First-principles data

ordered Sb2S0.5Te2.5, V_Sb^{0} (site 3 of 4) in a sheet, supercell size: 20 atoms, reference: pure elements
functional: BLYP
remark: doubtful: it includes the strain energy of another functional's geometry
E_form: 1.34 eV

orthorhombic LiB6C in Amm2, V_B^{0} (site 2 of 5), supercell size: 64 atoms, reference: pure elements
functional: rev-vdW-DF2
remark: doubtful: it includes the strain energy of another functional's geometry
E_form: 5.31 eV

tetragonal barium palladium silver antimonide BaPdAgSb2 in P4/nmm, Sb_Ag^{0}, supercell size: 30 atoms, reference: pure elements
functional: r2SCAN
E_form: 1.03 eV

monoclinic Pd5CuAl6 intermetallic in P2/m, H_i^{0}, supercell size: 24 atoms, reference: pure elements
functional: r2SCAN
remark: doubtful: it includes the strain energy of another functional's geometry
E_form: 1.03 eV

In2Ga2Al3P7 in P1, neutral In-on-Ga antisite (site 2 of 2), 28-atom cell, from the pure elements
functional: PBEsol+D3
remark: doubtful: it includes the strain energy of another functional's geometry
E_form: 0.27 eV

trigonal tungsten molybdenum vanadium telluride W2MoVTe8 in P3m1, neutral vanadium on the tungsten site (site 1 of 2), supercell size: 36 atoms, reference: pure elements
functional: PET-OMat-S (machine-learned potential)
remark: doubtful: it includes the strain energy of another functional's geometry
E_form: -0.74 eV

monoclinic Ti5Mo5Ge3Si3 in Cm, Ti_Mo^{0} (4-fold site), supercell size: 32 atoms, reference: pure elements
functional: r2SCAN
E_form: -0.98 eV

Zr3InC in Pm-3m, neutral B interstitial, 40-atom cell, from the pure elements
functional: r2SCAN
E_form: 0.24 eV